Ti4CoCuAl4 [Amm2] was studied in EAM (force field) (remark: doubtful: it relaxed to a cell whose proportions differ from the given one's by over 8%), where its aggregate shear-wave velocity V_S equals 2.640 km s⁻¹ and its elastic Debye temperature θ_D equals 348.8 K.

CuHg2GaTe2SeS [P1] was studied in r2SCAN meta-GGA, where its formation enthalpy equals -0.3 eV atom⁻¹.

Ba2ZnSeO6 [Fm-3m] ((001)-plane biaxial strain: +2.4%) was studied in r2SCAN meta-GGA, where its calculated direct gap E_g,dir equals 0.318 eV.

BiSeBr [P21/m] (applied [010]–[100] shear of +2.25%) was studied in PBEsol+D3(BJ), where its energy difference ΔE with respect to the unstrained lattice equals 0.480 meV/atom and its shear stress equals 0.240 GPa.

Gd2S3-type Y2O3 was studied in GGA-PBEsol, where its ε_s equals 25. When Y2O3 (Ia-3) is measured, the static permittivity is 15 (gate dielectric).

W6MoSn [Pm-3] (keeping the Nb6MoSn lattice) was studied in r2SCAN meta-GGA (remark: doubtful), where its near-Fermi-level density of states (DOS, window half-width ≈ 0.2 eV) equals 0.570 states/eV per atom.

HgZnTe2 [P-4m2] was studied in HSE06 hybrid DFT, where its calculated direct gap E_g,dir equals 0.816 eV.

Ta4Nb4NiPd3 [I4mm] was studied in r2SCAN meta-GGA, where its V/N equals 17 Å³/atom.

Pt2AgGa [P4/mmm] was studied in PET-OMat-S (machine-learned potential), where its C44 equals 53.77 GPa, its Poisson's ratio ν_H in the Hill approximation equals 0.348, its aggregate compressional wave velocity V_P equals 3.898 km s⁻¹, its aggregate shear-wave velocity V_S equals 1.883 km s⁻¹ and its elastic Debye temperature θ_D equals 251.1 K.

MgZnSn2As4 [I-4] ((100)-plane biaxial strain: +2%) was studied in DFT-LDA, where its energy difference ΔE with respect to the unstrained lattice equals 4.563 meV/atom and its average in-plane stress (tensile positive) equals 1.351 GPa.

Within GGA-PBEsol, TiZr2V [F-43m] is found to have a frequency of the lowest Γ-point optical mode (negative values denote imaginary frequencies) of 45.54 cm^-1.

Within EV93, Ag4LiI5 [R-3m] (remark: doubtful) is found to have a hole conductivity effective mass (directional harmonic mean) of 0.915 m0.

Within TM, Ta3Co5 [Cmmm] is found to have a near-Fermi-level density of states (DOS, window half-width ≈ 0.4 eV) of 0.919 states/eV per atom.

Ba2SrRuS6 [R-3] was studied in HSE06 hybrid DFT (remark: not the ground state; doubtful), where its V/N equals 26 Å³/atom.

Na3Nb2BiO9 [P-3m1] was studied in r2SCAN meta-GGA, where its CBM effective mass equals 0.37 m0.

Within PET-OMat-S (machine-learned potential), MgZn5O6 [P3m1] is found to have a V/N of 12 Å³/atom.